Computed values

trigonal Mo1 S6 V2 (P3m1)
functional: r²SCAN+rVV10
ΔHf: -1.03 eV/atom

cubic Cs1 Fe1 O2 (Fd-3m)
functional: HSE06
ΔHf: -1.73 eV/atom

Si3BN5 (R-3)
functional: r2SCAN
ΔHf: -1.26 eV/atom

monoclinic N2 O1 Ti2 (C2/c)
functional: r2SCAN
ΔHf: -2.08 eV/atom

hexagonal Mn3 Pd1 (P63/mmc)
functional: r2SCAN
ΔHf: -0.25 eV/atom

tetragonal Ge1 Mg2 Sr1 (P42/mmc)
functional: r2SCAN
ΔHf: -0.28 eV/atom

monoclinic Ni1 O7 W2 (P2/c)
functional: r²SCAN+U+rVV10
ΔHf: -2.01 eV/atom

orthorhombic As1 Rb3 Se4 (Pnma)
functional: HSE06
ΔHf: -0.93 eV/atom

triclinic Ge2 Se4 Ta1 (P1)
functional: r²SCAN+rVV10
ΔHf: -0.46 eV/atom

ZnGeC (P1)
functional: r2SCAN
ΔHf: 0.06 eV/atom

triclinic F1 Ir2 O3 (P-1)
functional: r2SCAN
ΔHf: -0.92 eV/atom

monoclinic Al1 In1 Nb1 Se5 (C2)
functional: r²SCAN+rVV10
ΔHf: -0.86 eV/atom